When the (11$\bar{2}$0) face of lithium niobite (LiNbO$_{2}$) (d$_{slab}$ = 4.3 Å) is calculated with DFT-LDA, the workfunction is 3.25 eV.
When orthorhombic ordered PtGe$_{0.5}$Si$_{0.5}$ (100) (space group Pmma) (d$_{slab}$ = 9.9 Å) is calculated with GGA-PBEsol, the workfunction is 4.82 eV.
We ran DFT-LDA on orthorhombic Ni$_{4}$As$_{3}$Bi (100) (space group Imm2) (d$_{slab}$ = 9.2 Å) and found that its workfunction is 4.81 eV.
We ran PW91 on the (11-20) surface of BaSi2 (space group P6/mmm) (8.2 Å film) and found that its workfunction is 3.17 eV.
When the Br$_{\mathrm{Te}}$ defect (3-fold site) in a sheet of Sb$_{2}$Te$_{3}$ (1-in-21 replacement) is calculated with PBE+D4 (remark: doubtful), the workfunction is 4.12 eV.
When orthorhombic HfTaNbC$_{3}$ (010) (space group Imm2) (d$_{slab}$ = 6.7 Å) is calculated with rev-vdW-DF2, the workfunction is 3.58 eV.
When a thin film exposing the (001) face of HfTa$_{2}$Ge$_{2}$Si$_{4}$ (~13 Å thick, indexed on the ordered crystal's axes) is calculated with GGA-PBEsol, the workfunction is 4.31 eV.
When cubic MgLaAuAl (110) (space group F$\bar{4}$3m) (d$_{slab}$ = 10.2 Å) is calculated with GGA-PBE, the workfunction is 3.43 eV.
We ran GGA-PBEsol on orthorhombic Ir$_{2}$Se$_{3}$ (010) (space group Pbcn) (d$_{slab}$ = 9.5 Å) and found that its workfunction is 5.08 eV.
We ran PBEsol+D3(BJ) on the (010) surface of Pb3GeSn2 (space group Imm2) (7.0 Å film) and found that its workfunction is 4.37 eV.
We ran r²SCAN on monoclinic ZrTa$_{4}$C$_{5}$ (100) (space group C2/m) (d$_{slab}$ = 18.3 Å) and found that its workfunction is 4.47 eV. In experiments on Ta0.8Zr0.2C (alloy), the work function is 4.01 eV (polycrystal, 1800 K, effective work function for A = 120 A/cm2/K2, vacuum hot-pressed, thermionic emission).
When tetragonal TiNbN$_{2}$ (001) (space group I4$_{1}$/amd) (d$_{slab}$ = 4.3 Å) is calculated with GGA-PBEsol, the workfunction is 2.99 eV.